First-principles data

When a Zn atom (bonded to 4 O; 3.56 Å from the defect) at an O vacancy (charge +2; the missing O was bonded to 3 In and 1 Ga; nearest metals In at 2.4 Å, In at 2.6 Å, Ga at 2.7 Å, In at 3.0 Å and Zn at 3.6 Å) in low-density a-InGaZnO4 model with ρ = 4.75 g·cm⁻³ is calculated with r2SCAN (remark: such values missed their lab check; a learned potential made the glass; the structure isn't a minimum in HSE06; includes a lasting rearrangement of the glass), the ⁶⁷Zn quadrupolar coupling constant C_Q is 20.2 MHz and the η_Q is 0.88.